First-principles data

r2SCAN gives KZnAlS3 (Cc) an elastic shear modulus of 20 GPa and a Young's modulus (Y) of 54 GPa.
r2SCAN gives CaNi₂Al₈ (Pbam) a bulk modulus K of 99 GPa.
r2SCAN+rVV10 gives Sr₅Ta₄O₁₅ (P-3m1) a volumetric mass density of 7.35 g/cm3, a signed distance to the hull of all other phases (positive above) of 14 meV per atom and a cohesive energy of 6.95 eV/atom.
r2SCAN gives Ti₇Pd₉Sb₉ (P-4n2) a Fermi velocity v_F of 1.28 10⁵ m/s.
r2SCAN predicts that Zn₂ZrMo₄N₈ (P2/m) has an elastic shear modulus of 138 GPa and a Young's modulus (Y) of 353 GPa.
r2SCAN predicts that wurtzite boron monoarsenide (P6₃mc) has an elastic shear modulus of 139 GPa and a Young's modulus (Y) of 314 GPa. In the lab, BAs (cubic, F-43m) shows a Young's modulus of 388 GPa (single crystal). In the lab, BAs (zincblende, F-43m) shows a shear modulus of 128 GPa (single crystal, averaged).
r2SCAN+rVV10 predicts that γ′-divanadium pentoxide (temperature: 300) has a lattice contribution to the thermal conductivity at 300 K, maximized over direction (Boltzmann equation, r2SCAN functional) of 3.55 W/(m·K), an isotopically pure average lattice thermal conductivity at 300 K (r2SCAN, BTE) of 2.36 W/(m·K), a 4-phonon to total scattering rate ratio for heat-carrying modes (phonon BTE, r2SCAN, 300 K) of 21.0 %, a phonon mean free path at 50% cumulative lattice thermal conductivity at 300 K (BTE, r2SCAN) of 4.5 nm, an aa component of the lattice thermal conductivity tensor at 300 K (BTE with r2SCAN force constants) of 1.64 W/(m·K) and a κ_ph(300 K) parallel to b from the Peierls–Boltzmann equation at the r²SCAN level of 3.55 W/(m·K). In the lab, V2O5 (Pmmn) shows a thermal conductivity of 4.4 W/(m K) (298 K).
r2SCAN+rVV10 predicts that Sr₉Y₂O₁₂ (P-3m1) has a bulk modulus K of 107 GPa.